- monoclinic Ga2O3, N–N complex (N_O–N_O), charge -1, spin 1/2, on the O site with 3 Ga at a mean 1.87 Å and the O site with 3 Ga at a mean 1.87 Å, about C2h symmetry, nucleus: O with 4 Ga at 1.88 to 2.15 Å, 2.88 Å from the atom with the most spin, mean of 4 alike: r2SCAN on HSE06 geometries (remark: this charge is never the stable one; in a test radical the isotropic part was over 25% off the all-electron value) a_iso(¹⁷O) 4.21 MHz, anisotropic ¹⁷O hyperfine coupling constant b (A∥ = a + 2b) -0.20 MHz
- second transition state in the aqueous cleavage of the Si-Si bond of SiH2(SiH3)-SiH3 (a cluster model of silicon) by NH3, 3 further explicit waters, etchant at 1 mol/L, direct path with no adduct; at this point: 2 H transfers: B3LYP-D4/C-PCM internuclear distance of the scissile Si–Si bond to the leaving group 4.045 angstrom, imaginary frequency (absolute value) 1239 cm^-1
- TiN(001)/a-HfO2/TiN(001) stack with 5.2 excess O nm⁻² and an interstitial F, separation of 2.5 Å from the electrode's top atomic plane facing interface 1, areal concentration 8.6×10¹³ cm⁻²: DFT (r2SCAN) (remark: one site in one model) number of electrons the electrode gains from the defect, from Bader analysis -0.54, F–Hf bond length, the shortest bond of the F atom 2.06 angstrom, net atomic charge of F from Bader analysis -0.80 e
- 4H-SiC in P63mc, vacancy of Si next to interstitial O, 4H polytype, charge -1, spin 1/2, on the hexagonal site of Si, about Cs symmetry, nucleus: C with 4 Si at 1.88 to 1.90 Å, 2.87 Å from the atom with the most spin: r2SCAN on HSE06 geometries (remark: in a test radical the isotropic part was over 25% off the all-electron value) carbon-13 contact hyperfine coupling 13.9 MHz, dipolar ¹³C hyperfine coupling constant T (A∥ = a_iso + 2T) 2.87 MHz
- free pair of neutral potassium and niobium atoms, most stable electronic state found, E = 0 for the dissociated atoms: scalar-relativistic r2SCAN (remark: not checked against measurements) interatomic potential at 0.25 Å 8366.8 eV, interatomic potential at 0.3 Å 5521.8 eV, interatomic potential at 0.35 Å 3850.8 eV, interatomic potential at 0.4 Å 2674.3 eV, interatomic potential at 0.45 Å 1905.6 eV, interatomic potential at 0.5 Å 1403.1 eV
- an adatom of Pt on free-standing monolayer arsenene (buckled honeycomb): hybrid DFT (HSE06) (remark: depends on the cell's size; the same atoms are lower as another defect; such values missed their lab check) donor level (+/0) above Ev -0.09 eV, donor level (+/0) below Ec 2.36 eV, ε(+1/0) vs. vacuum -5.95 eV
- gaseous ZnEt(OMe), name: ethyl(methoxo)zinc: ωB97X-D3(BJ) centre-to-ligand Zn–C distance 1.935 angstrom, distance between Zn and O 1.778 angstrom, C-Zn-O bond angle 176 °
- Rh-for-Ta substitution in amorphous Ta4N5, mean of the per-site values: RPBE on r2SCAN geometries (remark: not checked against measurements; a learned potential made the glass; sites were chosen for an easy hop of the host's atom) vacancy-mediated migration barrier into an adjacent Ta vacancy 0.81 eV
- Au in Fm-3m, jump of one solute Ru atom into a neighboring Au vacancy, 2.92 Å jump with fractional vector 0, 0.5, 0.5: RPBE + a wind-force scattering model (remark: the same calculation in r2SCAN missed its lab check; the functionals differ widely; not relaxed in its magnetic state; may depend on the cell's size) electron-wind coefficient K = Z*_wind ρ for current along the jump (negative for a push along the electron flow) -518 micro-ohm cm
- Si(100)-(2×1), with one H on each dimer atom, reaction MoO2Cl2 → MoOCl2* + O*, 1.18 nm² cell: rev-vdW-DF2//r2SCAN+rVV10 (remark: r2SCAN+rVV10 missed its lab check on barriers; a spin crossing wasn't calculated; a structure isn't fully relaxed; the path was followed in a higher electronic state) ETS − E(separated reactants) 0.71 eV
- Cl adsorbed on clean Ag(100), coverage 3.0 nm⁻², removal of one surface atom as Ag(g), periodic surface cell, 1.33 nm² in area: rev-vdW-DF2//r2SCAN+rVV10 (remark: not checked against measurements; an upper bound) energy cost of removal at the easiest site found, with any ligands abstracted from the surface 3.03 eV
- polar orthorhombic HfO2 (space group 29) with cation-site Sr at 3.12% and compensating O vacancies on 1.56% of the O sublattice, on a (111) polar-phase template at +1% epitaxial strain, in its own energetically favored orientation, one Hf31SrO63 quasirandom configuration: HSE06 on r2SCAN+rVV10 geometries (remark: not checked against measurements) calculated band gap (counting any defect levels) 5.29 eV
- F solute at the Σ9 (221)[1-10] STGB in bcc Mo, 1.12 solutes per nm² of boundary: DFT (PBEsol) (remark: the same calculation in r2SCAN missed its lab check) min. E_seg, E(most stable segregation site) − E(most stable site in bulk Mo) -2.80 eV
- O adatom overlayer on Co/Si-terminated CoSi2(110), slab area 1.21 × 10⁻¹⁴ cm² per cell: harmonic free energies on r2SCAN+rVV10//rev-vdW-DF2 (remark: not checked against measurements; rough, and ignores reactions; a lower bound, as no denser layer was counted) θeq(200 °C, 10 Pa O2) 19.8 per nm², θeq(300 °C, 10 Pa O2) 19.8 per nm², θeq(400 °C, 10 Pa O2) 19.8 per nm²
- the gas-phase dissociation InMe2(OH) → InMe2 + OH: ωB97M-V//ωB97X-D3(BJ) (remark: not checked against measurements) bond dissociation energy at 0 K 3.99 eV
- gas-phase reaction SiI3OH → SiI2O + HI: transition-state theory on ωB97M(2)//PBE0-D3(BJ) with Lindemann falloff (remark: the same calculation in ωB97M-V missed its lab check on main-group rates; the saddle lies below the separated products) log10 of the rate coefficient in s⁻¹ at 300 °C with N2 as bath gas at 100 Pa -7.7